PET-MAD-S 1.6 (machine-learned potential) run on Cd4Be3SeTe6 (R3m) finished: elastic stiffness coefficient c44 = 16.55 GPa
SevenNet-l3i5 (machine-learned potential) run on Sc3AlO6 (R3) finished: elastic stiffness coefficient c44 = 85.45 GPa, Hill-averaged Poisson ratio = 0.296, polycrystalline longitudinal sound velocity = 8.656 km s⁻¹, transverse wave speed c_T in a polycrystalline solid = 4.657 km s⁻¹, Debye temperature derived from elastic moduli = 694.3 K
PET-OMat-S (machine-learned potential) run on Ge3C (P6_3mc) finished: elastic stiffness coefficient c44 = 49.38 GPa
Stillinger-Weber (force field) run on ordered ZnS0.5Se0.375Te0.125 (P3m1) finished: elastic stiffness coefficient c44 = 28.37 GPa, Hill-averaged Poisson ratio = 0.334, polycrystalline longitudinal sound velocity = 5.352 km s⁻¹, transverse wave speed c_T in a polycrystalline solid = 2.670 km s⁻¹, Debye temperature derived from elastic moduli = 317.3 K